First-principles data

crystal & symmetry & functional & remark & result \\
\hline
LiTaOsSi & F-43m & DFT-r2SCAN & - & directional harmonic mean hole mass ⟨1/mh*⟩⁻¹ 0.492 m_e \\
MgHgS2 & P3m1 & DFT-r2SCAN & - & directional harmonic mean hole mass ⟨1/mh*⟩⁻¹ 0.390 m_e; energy relative to the P-4m2 phase 3.66 meV/atom \\
Ti2HgCl4 & C2/m & LDA (VWN) & doubtful: the gap is so narrow that the bands may be inverted & directional harmonic mean hole mass ⟨1/mh*⟩⁻¹ 1.236 m_e \\
K2CdGeTe4 & I-4 & DFT-PBEsol & - & directional harmonic mean hole mass ⟨1/mh*⟩⁻¹ 0.469 m_e \\
Cs2Rb2TlBr5 & C2 & DFT-r2SCAN & doubtful & directional harmonic mean hole mass ⟨1/mh*⟩⁻¹ 1.524 m_e \\
BaSr2CaTe4 & Cmmm & DFT-PBEsol & - & directional harmonic mean hole mass ⟨1/mh*⟩⁻¹ 0.326 m_e; Hill-averaged shear modulus GH 21.12 GPa; VRH-averaged elastic modulus E 53.00 GPa; highest zone-center phonon frequency of the computed cell 176.9 cm-1; mixing energy relative to Ba3CaTe4 and Sr3CaTe4 in the Cmmm structure -4.629 meV/atom; Poisson's ratio νH in the Hill approximation 0.254 \\
Sr3BiBr3 & Pm-3m & DFT-PBEsol & - & directional harmonic mean hole mass ⟨1/mh*⟩⁻¹ 0.267 m_e; Hill-averaged shear modulus GH 16.72 GPa; VRH-averaged elastic modulus E 41.67 GPa; C11 68.52 GPa; C12 6.74 GPa \\
BaSrBiTaO6 & Cm & DFT-PBEsol & - & directional harmonic mean hole mass ⟨1/mh*⟩⁻¹ 0.479 m_e; highest zone-center phonon frequency of the computed cell 752.5 cm-1 \\
MgCd7S8 & P3m1 & DFT-r2SCAN & - & directional harmonic mean hole mass ⟨1/mh*⟩⁻¹ 0.479 m_e \\
K3Ta2NbO9 & P-3m1 & DFT-r2SCAN & doubtful & directional harmonic mean hole mass ⟨1/mh*⟩⁻¹ 1.476 m_e \\
HfZr2S3Se3 & P3m1 & EV93 & - & directional harmonic mean hole mass ⟨1/mh*⟩⁻¹ 0.342 m_e \\
Sc2Se2Te & Immm & DFT-PBEsol & - & directional harmonic mean hole mass ⟨1/mh*⟩⁻¹ 0.212 m_e; Hill-averaged shear modulus GH 29.98 GPa; VRH-averaged elastic modulus E 73.65 GPa; Poisson's ratio νH in the Hill approximation 0.228; polycrystalline P-wave velocity 4.198 km s⁻¹ \\